Relaxed structures from a DFT study of Ag on Zn's site next to Na on Zn's site in ZnO (P63mc)

They can include metastable forms, forms that only their symmetry keeps from distorting, and reference structures, such as a clean host or a free molecule. Many lattices were held, and may come from another functional. Learned potentials proposed many of the starting structures, and made any amorphous part.

A supercell with the defect (1 Ag, 1 Na, 70 O and 68 Zn atoms, charge -1, net moment 1 μB), relaxed in HSE06:
140
Lattice="0 11.2078 -5.2115 8.0885 -8.4059 -5.2115 -8.0885 -8.4059 -5.2115" pbc="T T T"
O -0.036 -9.422 -13.653
O -0.142 -3.661 -13.739
Zn -0.084 -7.574 -12.982
Zn -1.623 -4.655 -13.04
Na 1.618 -4.698 -12.978
Zn -3.243 -1.864 -13.035
Zn -0.016 -1.877 -13.042
Zn 3.251 -1.877 -13.041
O -0.02 -13.011 -11.082
O -3.233 -7.471 -11.062
O -1.62 -4.677 -11.054
O -3.229 -1.88 -11.057
O -0.004 -1.875 -11.052
O 3.239 -1.875 -11.052
O -4.74 0.894 -11.064
O -1.636 -10.27 -11.049
O 1.618 -10.268 -11.046
O -0.019 -7.5 -11.01
O 3.255 -7.501 -11.009
O -1.594 0.936 -11.035
O 1.618 0.922 -11.043
O 4.829 0.936 -11.035
O 1.618 -4.69 -10.806
Zn -0.033 -14.885 -10.449
Zn -1.632 -12.131 -10.403
Zn 1.618 -12.146 -10.426
Zn -0.008 -9.368 -10.404
Zn 1.618 -6.567 -10.405
Zn -1.62 -6.533 -10.418
Zn -3.231 -3.741 -10.437
Zn -0.003 -3.744 -10.404
Zn 3.238 -3.744 -10.404
Zn 1.618 -0.955 -10.436
Zn -4.847 -0.933 -10.415
Zn -1.619 -0.939 -10.434
Zn 4.855 -0.939 -10.434
Zn -3.209 1.885 -10.41
Zn 0.014 1.868 -10.419
Zn 3.221 1.868 -10.418
Zn 6.445 1.884 -10.411
Ag -6.468 2.098 -10.256
O -3.242 -9.331 -8.451
O -4.827 -6.518 -8.497
O -3.218 -3.76 -8.46
O 6.453 -3.76 -8.46
O -6.471 -3.741 -8.461
O -1.609 -0.935 -8.45
O 1.618 -0.938 -8.45
O -4.711 4.745 -8.528
O 1.618 4.687 -8.459
O -1.639 -12.112 -8.433
O 1.618 -12.147 -8.445
O -0.002 -9.355 -8.428
O 3.238 -9.356 -8.428
O 1.618 -6.574 -8.404
O -1.61 -6.546 -8.441
O 4.846 -6.546 -8.44
O -0.02 -3.729 -8.408
O 3.255 -3.729 -8.408
O -4.817 -1.015 -8.441
O 4.845 -0.935 -8.45
O -3.226 1.861 -8.429
O 0.01 1.869 -8.438
O 3.225 1.869 -8.438
O 6.462 1.861 -8.429
O -1.586 4.673 -8.445
O 4.822 4.673 -8.445
O -6.47 1.528 -8.316
Zn 1.618 -4.68 -7.87
Zn -4.858 -10.265 -7.8
Zn -1.635 -10.261 -7.799
Zn 1.618 -10.291 -7.811
Zn 4.871 -10.261 -7.798
Zn -3.24 -7.467 -7.831
Zn -0.004 -7.488 -7.807
Zn 3.24 -7.488 -7.807
Zn -4.851 -4.663 -7.836
Zn -1.616 -4.687 -7.804
Zn 4.851 -4.686 -7.803
Zn -6.471 -1.873 -7.816
Zn -3.199 -1.911 -7.814
Zn 0.003 -1.867 -7.816
Zn 3.232 -1.867 -7.816
Zn 6.434 -1.911 -7.813
Zn -4.768 0.832 -7.769
Zn -1.607 0.93 -7.826
Zn 1.618 0.922 -7.823
Zn 4.843 0.93 -7.826
Zn 0.015 3.743 -7.83
Zn 3.221 3.743 -7.83
Zn -3.23 3.751 -7.828
Zn -1.61 6.541 -7.824
Zn 1.617 6.552 -7.82
O -6.471 -7.221 -6.008
O -3.219 -7.469 -5.863
O 6.454 -7.47 -5.863
O 1.618 -4.665 -5.864
O -4.833 -4.604 -5.871
O -1.62 0.934 -5.85
O 0.007 3.748 -5.854
O 3.229 3.748 -5.854
O -0.114 9.299 -5.854
O 0.002 -7.475 -5.827
O 3.234 -7.475 -5.828
O -1.615 -4.671 -5.827
O 4.85 -4.671 -5.826
O -3.218 -1.864 -5.838
O 0.003 -1.861 -5.838
O 3.233 -1.861 -5.838
O 1.618 0.933 -5.843
O -3.233 3.728 -5.842
O -1.624 6.525 -5.846
O 1.618 6.55 -5.842
Zn -0.007 1.881 -5.252
Zn 3.243 1.881 -5.252
Zn -4.82 -6.479 -5.237
Zn -1.618 -6.538 -5.205
Zn 1.618 -6.523 -5.23
Zn 4.854 -6.539 -5.205
Zn -3.221 -3.725 -5.192
Zn 0.009 -3.734 -5.222
Zn 3.227 -3.734 -5.222
Zn -4.845 -0.962 -5.192
Zn -1.611 -0.927 -5.21
Zn 1.618 -0.936 -5.212
Zn 4.846 -0.927 -5.21
Zn -3.233 1.873 -5.206
Zn -1.622 4.665 -5.225
Zn 1.618 4.685 -5.22
Zn -0.007 7.473 -5.204
O -0.026 1.888 -3.286
O -3.213 -3.706 -3.222
O 0.006 -3.725 -3.244
O 3.229 -3.725 -3.244
O -1.612 -0.924 -3.241
O 1.618 -0.926 -3.238
Zn 1.618 0.971 -2.717
Zn 0.005 -1.86 -2.588
Zn -1.613 0.938 -2.62
Zn -0.002 3.743 -2.625
